First-principles data

With r²SCAN, we obtain for AuZnAl in F-43m a width of the transparency window above the lowest plasmon of 0.00 eV, a hyperbolic bandwidth of 0.00 eV, a CIELAB chroma of 23, a CIELAB lightness of 95, an a* of -7 and a CIELAB b* of 22.

With r2SCAN+rVV10, we obtain for WOBrF in Immm a width of the transparency window above the lowest plasmon of 0.81 eV, a hyperbolic bandwidth of 2.40 eV, a CIELAB chroma of 29, a CIELAB lightness of 71, an a* of 11 and a CIELAB b* of 27.

With r²SCAN, we obtain for AuNiCa4 in Pmc2_1, #26 a width of the transparency window above the lowest plasmon of 0.00 eV, a hyperbolic bandwidth of 0.00 eV, a CIELAB chroma of 6, a CIELAB lightness of 82, an a* of 3 and a CIELAB b* of 6.

With r²SCAN, we obtain for Sn2Li in P4/mmm, #123 a width of the transparency window above the lowest plasmon of 0.00 eV, a hyperbolic bandwidth of 0.12 eV, a CIELAB chroma of 1, a CIELAB lightness of 94, an a* of 1 and a CIELAB b* of 0.00.

With r²SCAN, we obtain for Cu2TlTe2 in I4/mmm, #139 a width of the transparency window above the lowest plasmon of 0.00 eV, a hyperbolic bandwidth of 0.19 eV, a CIELAB chroma of 12, a CIELAB lightness of 66, an a* of -3 and a CIELAB b* of -11.

Calculations on TaHg3F6 in P-31m, #162 with r²SCAN yield a width of the transparency window above the lowest plasmon of 2.94 eV, a hyperbolic bandwidth of 3.32 eV, a CIELAB chroma of 4, a CIELAB lightness of 85, an a* of -1 and a CIELAB b* of 4.

With r²SCAN, we obtain for orthorhombic CuSrO2 a width of the transparency window above the lowest plasmon of 0.51 eV, a hyperbolic bandwidth of 2.08 eV, a CIELAB chroma of 22, a CIELAB lightness of 63, an a* of 5 and a CIELAB b* of 22.

Calculations on LuCaC4 in I4_1/amd, #141 with r²SCAN yield a width of the transparency window above the lowest plasmon of 1.80 eV, a hyperbolic bandwidth of 0.30 eV, a CIELAB chroma of 65, a CIELAB lightness of 73, an a* of 20 and a CIELAB b* of 62.

Calculations on GaCu3S4 in I-42m, #121 with r²SCAN yield a width of the transparency window above the lowest plasmon of 0.41 eV, a hyperbolic bandwidth of 0.00 eV, a CIELAB chroma of 16, a CIELAB lightness of 30, an a* of 14 and a CIELAB b* of -9.

Calculations on NaCu4S4 in P-3m1 with r2SCAN+rVV10 yield a width of the transparency window above the lowest plasmon of 0.63 eV, a hyperbolic bandwidth of 0.68 eV, a CIELAB chroma of 12, a CIELAB lightness of 51, an a* of -4 and a CIELAB b* of -12.

With r2SCAN+rVV10, we obtain for TaCaN2 in P6_3/mmc, #194 a width of the transparency window above the lowest plasmon of 0.81 eV, a hyperbolic bandwidth of 0.09 eV, a CIELAB chroma of 4, a CIELAB lightness of 58, an a* of 0.00 and a CIELAB b* of -4.

With r²SCAN, we obtain for Hg2SrNa in Amm2, #38 a width of the transparency window above the lowest plasmon of 0.00 eV, a hyperbolic bandwidth of 0.00 eV, a CIELAB chroma of 17, a CIELAB lightness of 83, an a* of 1 and a CIELAB b* of 17.